Task: estimate the B3LYP result for MgZn15O16 (Cm).
Answer: total magnetic moment per atom 0.00 μB/atom